First-principles data

ordered Hf0.5Zr0.5O2 (Pc, #7), Mg on the Hf site (Mg_Hf), C1-symmetric defect in the -1 charge state, polar orthorhombic host with alternating hafnium and zirconium (001) planes by RPBE at r2SCAN's lattice -> mean Mg–O distance (defect Mg to 5 O neighbours) 2.133 angstrom